crystal; system; functional; remark; surface excess stress per side of the slab, parallel to the 5.04 Å cell axis (negative if compressive) [N/m]; half the slab's total excess 2D stress perpendicular to the 5.04 Å lattice vector (tensile positive) [N/m]; magnitude of the excess shear stress per face along the 5.04 Å cell edge [N/m]
polar o-phase (Pca21) Hf0.5Zr0.5O2 (001) film with 2 layers of metal ions and vacuum on both sides; polar c axis, alternating Hf/Zr layers, bare surfaces named for the polarization before relaxation; r2SCAN+rVV10; "not checked against measurements; the film left that phase as it relaxed, and what it became depends on the search"; 0.66; 1.47; 4.82
a free-standing (110) film of 6 cation layers cut from tetragonal (P42/nmc) HfO2; indexed on a 3.6 × 3.6 × 5.2 Å cell, with 1 HCl taken up on each face per 26 Å² cell; r2SCAN+rVV10; "not checked against measurements; the film left that phase as it relaxed, and what it became depends on the search"; -6.33; 1.02; 1.98